C3H9ClSn (P21/m, monoclinic), under an applied pressure of 1 GPa by r2SCAN+D3(BJ) -> electron effective mass 0.61 m_e
ordered Cs2Sr0.5Ca0.5MgBi2 (P1, triclinic) by sX-LDA (remark: doubtful: it includes the strain energy of another functional's geometry) -> energy relative to the I-42m order -0.948 meV/atom
Cd2Hg2SeTe3 (Amm2) by DFT-PBEsol -> formation energy -0.3 eV/atom
C3H9ClSi (P21/m, monoclinic), under an applied pressure of 2 GPa by DD-r2SCANH -> calculated smallest direct gap 9.711 eV
Hf1 Se3 (Cmcm, orthorhombic) by HSE06+D3 -> calculated band gap 0.9 eV [experiment: Hf1 Se3 (ZrSe3 type, P21/m): optical gap = 1.02 eV (diffuse reflectance spectroscopy)]
Hg1 Pb2 Sn2 Te5 (R3m, rhombohedral) by DFT-PBEsol -> density of states within about 0.2 eV of the Fermi level 0.262 states/eV per atom
Hg6 Te7 Zn1 (R3m, rhombohedral) by AM05 -> volume 34 Å³/atom
Ge2 Nb3 Si1 V3 (P-62m, hexagonal), spin-unpolarized by OFR2 -> calculated band gap 0.0 eV